Computed values

a free-standing (111) film of 5 cation layers cut from monoclinic (P21/c) HfO2, with 3 HCl taken up on each face per 49 Å² cell | r²SCAN+rVV10 (remark: not checked against measurements; sensitive to the arrangement of H; the k-mesh can miss a band edge) | ionisation energy on the higher-vacuum-level side 7.54 eV | ionization energy of the surface with the lower vacuum level 7.49 eV | electron affinity χ on the side with the higher vacuum level 3.51 eV | electron affinity of the surface with the lower vacuum level 3.46 eV | calculated band gap (counting any surface states) 4.03 eV